Calculated properties

formula & case & theory & remark & site-averaged aluminum effective coordination number & ⟨d$_{bond}$⟩ of Al [Å] & average Bader charge on the aluminum atoms [e] & shortest Al–H distance [Å] & average change in bond vectors far from the dopants [Å] \\
\hline
substrate-free HfO$_2$ film 6 cation layers thick, cut parallel to the (001) plane of the monoclinic P21/c crystal & 2×1 cell, bare, doped with 1 Al for Hf and 1 interstitial H per 53 Å² cell, dopants in the outermost cation layer & r2SCAN+rVV10 & not checked against measurements & 3.9 & 1.777 & 2.47 & 4.00 & 0.01 \\